Calculated properties

Task: estimate the DFT (PBEsol) result for NiAuSn8Sb10 (Cmmm) (remark: doubtful: the cell and its end members may not have kept one structure).
Answer: energy of mixing from AuSn4Sb5 and NiSn4Sb5 in the I4/mmm structure 2.967 meV/atom